First-principles data

We ran r2SCAN-D4/SMD//B3LYP-D4 on Mo–O bond cleavage in MoO2(OH)-OMoO2OH (a cluster model of MoO3) by OH⁻ in aqueous solution (extra explicit H2O: 3, etchant: 1 mol/L, reaction type: hydrolysis) (remark: this method missed its lab check; the metal has fewer neighbors than in many solids, so may react far more easily than its film; the metal may hold too few waters; ωB97M-V's barriers on metals are below measured ones; forms with a further bridge, which can be much lower, were left out) and found that its Gibbs energy barrier at 25 °C (largest rise from the reactants or any minimum reached first) is 31.6 kJ/mol and its log10 of the Eyring rate per bond in s⁻¹ (25 °C, 1 mol/L of etchant) is 7.3. When neutral Si–Ge bond hydrolysis in Si(GeH3)F2–GeH3 (SiGe cluster model) in water (associative reaction in pure water with 3 more waters included explicitly) is calculated with ωB97M-V/C-PCM//B3LYP-D4 (remark: this method missed its lab check; ωB97M-V's barriers for Ge and SiGe are far above those from measured etch rates), the Gibbs energy barrier at 25 °C (largest rise from the reactants or any minimum reached first) is 78.2 kJ/mol and the log10 of the Eyring rate per bond in s⁻¹ (25 °C, in pure water) is -0.9. We ran r2SCAN-D4/SMD//B3LYP-D4 on Si-H oxidation in Si(GeH3)(SiH3)(OH)-H (SiGe model cluster) by CH3COOOH(aq) (3 further explicit waters, etchant at 1 mol/L, a second alternative to the lowest path found, one-step oxidation) (remark: this method missed its lab check) and found that its Gibbs energy barrier at 25 °C (largest rise from the reactants or any minimum reached first) is 64.6 kJ/mol. We ran ωB97M-V/SMD//B3LYP-D4 on the aqueous reaction of HF with Si(NH2)2F–NHSiH3 (a molecular model of silicon nitride) to cleave the Si–N linkage (4 additional explicit H₂O, etchant at 1 mol L⁻¹, alternative pathway (associative) rather than the lowest found) (remark: this method missed its lab check; ωB97M-V's Si-N barriers are far below those from measured etch rates) and found that its Gibbs energy barrier at 25 °C (largest rise from the reactants or any minimum reached first) is 72.0 kJ/mol. When the aqueous cleavage of the Si-C bond of SiF3-CH3 (a cluster model of a low-k organosilicate) by HF (no further explicit waters, etchant at 1 mol/L, direct path with no adduct) is calculated with DLPNO-CCSD(T)/CBS//B3LYP-D4 plus ωB97M-V/SMD solvation (remark: this method missed its lab check), the Gibbs energy barrier at 25 °C (largest rise from the reactants or any minimum reached first) is 182.8 kJ/mol and the log10 of the Eyring rate per bond in s⁻¹ (25 °C, 1 mol/L of etchant) is -19.2. When Si-O bond breaking by acid hydrolysis (H3O⁺, aqueous) in the Si(OH)3-OSiH3 cluster model of SiO2 (1 further explicit water, etchant at 1 mol/L, associative path) is calculated with PBE0-D3(BJ)/SMD//B3LYP-D4 (remark: this method missed its lab check; with so few waters the separated reactants lie too high, so the etchant seems too reactive), the Gibbs energy barrier at 25 °C (largest rise from the reactants or any minimum reached first) is 80.1 kJ/mol and the log10 of the Eyring rate per bond in s⁻¹ (25 °C, 1 mol/L of etchant) is -1.2. When the aqueous cleavage of the Si-N bond of Si(NH2)3-NHBH2 (a cluster model of SiBN) by water (3 further explicit waters, in pure water, an alternative to the lowest path found, associative path) is calculated with ωB97M-V/SMD//B3LYP-D4 (remark: this method missed its lab check; ωB97M-V's Si-N barriers are far below those from measured etch rates), the Gibbs energy barrier at 25 °C (largest rise from the reactants or any minimum reached first) is 109.1 kJ/mol. We ran r2SCAN-D4/SMD//B3LYP-D4 on the aqueous cleavage of the Si-O bond of Si(CH3)-O at a corner of the cage Si4O6, whose other corners bear H (a cluster model of a low-k organosilicate) by water (3 further explicit waters, in pure water, an alternative to the lowest path found, associative path) (remark: this method missed its lab check) and found that its Gibbs energy barrier at 25 °C (largest rise from the reactants or any minimum reached first) is 86.2 kJ/mol. When the Si–O bond-breaking reaction of the SiO2 model cluster Si(OH)F2-OSiH3 with HO2⁻ (O–O bond retained) in water (3 additional explicit H₂O, etchant at 1 mol L⁻¹, associative reaction path) is calculated with DLPNO-CCSD(T)/CBS//B3LYP-D4 plus ωB97M-V/SMD solvation (remark: this method missed its lab check), the Gibbs energy barrier at 25 °C (largest rise from the reactants or any minimum reached first, even off the path) is 93.6 kJ/mol and the log10 of the Eyring rate per bond in s⁻¹ (25 °C, 1 mol/L of etchant) is -3.6. We ran ωB97M-V/C-PCM//B3LYP-D4 on Si-Ge bond breaking by HF(aq) in SiGe modeled as a SiH(GeH3)(OH)-GeH3 cluster (3 additional explicit H₂O, etchant at 1 mol L⁻¹, alternative pathway (associative) rather than the lowest found) (remark: this method missed its lab check; a structure keeps a stray imaginary mode; ωB97M-V's barriers for Ge and SiGe are far above those from measured etch rates) and found that its Gibbs energy barrier at 25 °C (largest rise from the reactants or any minimum reached first) is 84.6 kJ/mol. When the aqueous cleavage of the Si-O bond of Si(OH)-O at a corner of the cage Si4O6, whose other corners bear H (a cluster model of SiO2) by water (associative reaction in pure water with 3 more waters included explicitly) is calculated with PBE0-D3(BJ)/SMD//B3LYP-D4 (remark: this method missed its lab check), the Gibbs energy barrier at 25 °C (largest rise from the reactants or any minimum reached first) is 58.3 kJ/mol and the log10 of the Eyring rate per bond in s⁻¹ (25 °C, in pure water) is 2.6. We ran PBE0-D3(BJ)/SMD//B3LYP-D4 on the aqueous cleavage of the Si-N bond of Si(OH)2-NH in the ring Si(OH)2NH(SiH2NH) (a cluster model of silicon nitride) by HF2⁻ (3 further explicit waters, etchant at 1 mol/L, associative path) (remark: this method missed its lab check; ωB97M-V's Si-N barriers are far below those from measured etch rates) and found that its Gibbs energy barrier at 25 °C (largest rise from the reactants or any minimum reached first) is 43.9 kJ/mol and its log10 of the Eyring rate per bond in s⁻¹ (25 °C, 1 mol/L of etchant) is 5.1. When Si–O bond cleavage in SiF3-OSiH3 (a cluster model of SiO2) by HF2⁻ in aqueous solution (3 additional explicit H₂O, etchant at 1 mol L⁻¹, alternative pathway (associative) rather than the lowest found) is calculated with DLPNO-CCSD(T)/CBS//B3LYP-D4 plus ωB97M-V/SMD solvation (remark: this method missed its lab check; rough, as a constrained structure stands in for a saddle), the Gibbs energy barrier at 25 °C (largest rise from the reactants or any minimum reached first) is 38.9 kJ/mol. We ran PBE0-D3(BJ)/SMD//B3LYP-D4 on the aqueous reaction Si(NH2)2(OH)-N(SiH3)2 + HF + H3O⁺ (Si–N cleavage, silicon nitride cluster model) (with 3 extra water molecules treated explicitly, 1 mol L⁻¹ preassembled etchant, via an associative pathway) (remark: this method missed its lab check; probably overstates the barrier, as another protonated group would leave first; ωB97M-V's Si-N barriers are far below those from measured etch rates) and found that its Gibbs energy barrier at 25 °C (largest rise from the reactants or any minimum reached first) is 38.6 kJ/mol and its log10 of the Eyring rate per bond in s⁻¹ (25 °C, 1 mol/L of preassociated etchant) is 6.0. When the attack of aqueous HO2⁻ on the Si model cluster Si(SiH3)2(OH)-SiH3 that splits the Si–Si bond while preserving the anion's O–O linkage (3 additional explicit H₂O, etchant at 1 mol L⁻¹, associative reaction path) is calculated with PBE0-D3(BJ)/SMD//B3LYP-D4 (remark: this method missed its lab check), the Gibbs energy barrier at 25 °C (largest rise from the reactants or any minimum reached first) is 61.8 kJ/mol and the log10 of the Eyring rate per bond in s⁻¹ (25 °C, 1 mol/L of etchant) is 2.0. We ran ωB97M-V/SMD//B3LYP-D4 on Si(OH)3-H oxidation at the Si-H bond (oxidant: H2O2, solvent: water) (multistep oxidation in 1 M etchant with 3 extra explicit solvent waters) (remark: this method missed its lab check) and found that its Gibbs energy barrier at 25 °C (largest rise from the reactants or any minimum reached first) is 128.3 kJ/mol, its log10 of the Eyring rate per bond in s⁻¹ (25 °C, 1 mol/L of etchant) is -9.7 and its log10 of the second-order Eyring rate constant per bond in L mol⁻¹ s⁻¹ (25 °C, dilute limit) is -9.7.